At the r2SCAN+rVV10 level, a top In atom (originally bonded to 6 F) carrying 3 Br (the surface has 3 F fewer) on (01-12) surface of InF3 (surface unit cell of 1.17 nm²) (remark: a state may be metastable) shows a Bader charge of the In atom of 1.87 e, a total Bader charge of the ligands of -1.45 e, an outward displacement of the In atom of 0.80 Å, a length of the In atom's shortest bond to the surface of 2.11 Å and a number of the In atom's remaining bonds to the surface of 3.
According to HSE06 on r2SCAN geometries, an O atom (bonded to 3 In and 1 Zn; 2.91 Å from the defect) at an O vacancy (charge 0; the missing O was bonded to 1 In, 1 Ga and 2 Zn; nearest metals Ga at 1.7 Å, In at 1.9 Å, Zn at 2.4 Å, Zn at 2.9 Å and Zn at 2.9 Å) in amorphous oxide with a metal composition of In:Ga:Zn = 3:1:2 (remark: such values missed their lab check; a learned potential made the glass; includes a lasting rearrangement of the glass) has a quadrupole coupling C_Q of ¹⁷O of 2.72 MHz.
At the r2SCAN meta-GGA level, Nb on Si's site in Si2ON2 (Cmc21) shows a Bader charge of the Nb atom (defect charge +1) of 2.57 e, a Bader charge of the Nb atom (defect charge 0) of 2.24 e, a Bader charge of the Nb atom (defect charge -1) of 1.87 e and a Bader charge of the Nb atom (defect charge -2) of 1.92 e.
According to ωB97M(2)//PBE0-D3(BJ), the gas-phase reaction YCp2Me → YCp2 + Me (remark: not checked against measurements) has a bond dissociation enthalpy at 298 K of 284.3 kJ/mol.
At the DFT-LDA level, Sc-substituted polar orthorhombic ZrO2 with Sc on 6.25% of cation sites and 1.56% of the O sites vacant to compensate it ((001) film biaxially strained by -1%, one Zr30Sc2O63 SQS, P reversal in 32 f.u., lowest path found, path unconstrained) (remark: not checked against measurements; the path passes a structure below both polar states) shows a switching barrier of 29.8 meV per formula unit.
According to RPBE//rev-vdW-DF2, Th2S3-type titanium(III) oxide (Pnma) (remark: not checked against measurements) has a harmonic enthalpy of formation at 298 K (from solid Ti and O2 gas at 1 bar) of -2.618 eV/atom.
According to rev-vdW-DF2, CCCHCO adsorbed on Si-terminated CoSi2(111) (remark: this method missed its lab check) has a formation energy (against CH4(g), H2O(g) and H2(g)) of 6.56 eV.
According to r2SCAN + T-matrix and Boltzmann transport, a Si interstitial (Si_i) in zinc-blende gallium arsenide (F-43m) (q = +2, without phonon-carrier scattering) (remark: this method missed its lab check on dopants that give free carriers; the defect's scattering is probably a little low) has a threshold defect concentration (lowering the lattice thermal conductivity at 300 K by 10%) of 1.3e+19 cm⁻³ and a threshold defect concentration (lowering the lattice thermal conductivity at 300 K by 50%) of 2.6e+20 cm⁻³.
At the PBEsol on r2SCAN geometries level, an W atom occupying an Ta site in amorphous TaN (unweighted average over sites) (remark: not checked against measurements; a learned potential made the glass) shows a substitution energy (against bulk W and bulk Ta) of 1.49 eV.
According to LAK on r2SCAN geometries, an O atom (bonded to 2 In, 1 Ga and 1 Zn at 1.89 to 2.32 Å) in amorphous oxide with a metal composition of In:Ga:Zn = 4:2:3 (no defects, quench #3) (remark: such values missed their lab check; a learned potential made the glass; the sign means little, as η is near 1) has a quadrupole coupling C_Q of ¹⁷O of -2.11 MHz.
At the transition-state theory on HSE06-D3(BJ)//r2SCAN+rVV10 level, the reaction [CHO2]* + MoO2Cl2 → Cl* + [CHO2]MoO2Cl at a full inhibitor layer of HCOOH (bound by HCOOH + NH2* → CHO2* + NH3; 4.3 per nm²), less one molecule per cell, on a-Si3N4 with 4.3 NH2/nm² and 4.3 NH/nm² (A = 1.16 nm², P = 10 Pa) (remark: not checked against measurements; an unconfirmed saddle; its edge-sharing tetrahedra may be unusually reactive; one patch of a glass that a learned potential made; the slab has a lower form; with estimated vibrations) shows a log10 of the rate constant of the reaction from the adsorbed state in s⁻¹ (400 °C) of -0.3.
At the GGA-PBEsol level, Ni2SrGe (P63/mmc) (remark: not checked against measurements) shows a squared Drude plasma energy (along a) of 41.6 eV² and a squared Drude plasma energy (along c) of 3.13 eV².